Simulation summary

With SG4, we obtain for Cs2CuBrCl6 (I4/mmm) an electron effective mass m* of 0.36 m0.
Calculations on Ga5NP4 (I-4) with r²SCAN yield an electron effective mass m* of 0.13 m0.
Calculations on Hf2PdS6 (P-1) with MS1 (remark: doubtful) yield an electron effective mass m* of 0.39 m0.
With r²SCAN, we obtain for CsKHgTe (P4222) an electron effective mass m* of 0.51 m0.
With vdW-DF-cx, we obtain for an isolated sheet of CaMgP2Se6 (R3) (3-layer stack) an electron effective mass m* of 0.49 m0.
With TPSS, we obtain for Ba2As3P3 (Cm) an electron effective mass m* of 0.36 m0.
Calculations on NaLi2AgI4 (I-42m) with r²SCAN yield an electron effective mass m* of 0.33 m0.
With LDA, we obtain for SrCaU2O8 (P2/m) (remark: doubtful) an electron effective mass m* of 4.08 m0.
With PBEsol, we obtain for BaPtO3 (C2/m) an electron effective mass m* of 0.97 m0.
With r2SCAN+rVV10, we obtain for an isolated sheet of ScOCl (scandium oxychloride) (Pmmn) (3-layer stack) an electron effective mass m* of 1.24 m0.
Calculations on Al3InGa6P10 (P1) with optB88-vdW (remark: doubtful) yield an electron effective mass m* of 0.39 m0.
Calculations on Sr4PbS5 (I4/mmm) with r2SCAN+rVV10 yield an electron effective mass m* of 0.23 m0.